Crystal  Symmetry  Method  Remark  Formation energy [eV per atom]
CdHg2MgTe4  I-42m, #121  HSE06  -  -0.54
GeNa4Si3  Pmm2, #25  MS0  doubtful: it includes the strain energy of another functional's geometry  0.05
Mn3Pd11  C2/m, #12  SevenNet-l3i5 (machine-learned potential)  -  -0.19
Cd3S3Se4Sn4  R3m, #160  MACE-MPA-0 (machine-learned potential)  -  -0.45